| compound | system | functional | remark | result |
|---|---|---|---|---|
| Ga + Ir system (two neutral atoms in free space) | pair energy minus the sum of the isolated-atom energies, lowest state found | scalar-relativistic CCSD(T) | not checked against measurements; lacks spin-orbit coupling, which matters here; less sure, as one determinant describes the pair poorly | pair potential V(r) at r = 2.2 Å -2.807 eV |
| alpha-Ge | Co_Ge defect, M_tot = 2 μ_B at q = -1, M_tot = 3 μ_B at q = -2 | HSE06 | this level is far from its measurements; such energies were too low in their lab check | vertical emission energy for radiative capture of an electron by the defect in charge state -1 0.45 eV; vertical optical transition energy for electron ionization at q = -2 0.52 eV; vertical emission energy for recombination of a valence band hole with the defect in charge state -2 0.27 eV; E_opt (vertical), hole photoionization to the valence band from charge -1 0.34 eV |
| aluminum adatom on graphene | without surface reaction | r2SCAN+rVV10 | this method missed its lab check | adatom adsorption energy vs. free atom, sign chosen so that positive means bound 1.01 eV |
| the gas-phase dissociative ionization e⁻ + BClBr2 → BBr2⁺ + Cl + 2 e⁻ | - | CCSD(T)//ωB97X-D3(BJ) | not checked against measurements | 0 K thermochemical threshold energy 12.11 eV |
| SiO2 glass of ordinary density modelled by the bond-switching method | one H2O molecule | rev-vdW-DF2 on r2SCAN+rVV10 geometries | not checked against measurements; the glass is a bond-switching model; in some cells a lower path may be missing | energy barrier for permeation from the gas phase to the highest saddle point on the most favourable path through the glass, median across 5 simulation cells 0.22 eV; median migration energy Em of 5 model cells (deepest site to the peak of the lowest-barrier path across the glass) 0.70 eV |
| clean (111) facet of Cu | reaction [C2H3O2]* + Ru(dmbd)(CO)3 → [C2H3O2]Ru(dmbd)(CO)2* + CO (Ru(dmbd)(CO)3 = tricarbonyl(2,3-dimethylbutadiene)ruthenium) at a full inhibitor layer of acetic acid (bound by AcOH → C2H3O2* + ½ H2; 6.7 per nm²), 1.48 nm² surface unit cell | optB88-vdW//r2SCAN+rVV10 | not checked against measurements | reaction energy to the adsorbed products, relative to the separated reactants 0.84 eV; net reaction energy with reactants and products at infinite separation 1.02 eV |
| a free-standing (111) film of 5 cation layers cut from polar orthorhombic (Pca21) HfO2 | polar axis c, with 4 HF taken up on each face per 45 Å² cell | r2SCAN on r2SCAN+rVV10 geometries | not checked against measurements; some molecules are loosely bound and turn easily; sensitive to the arrangement of H | vacuum level offset ΔE_vac (positive polar face minus negative polar face) -2.63 eV |
| the gas-phase dissociative ionization e⁻ + SiHFBrI → SiHBrI⁺ + F + 2 e⁻ | - | r2SCAN-D4//ωB97X-D3(BJ) | not checked against measurements | 0 K thermochemical threshold energy 13.84 eV |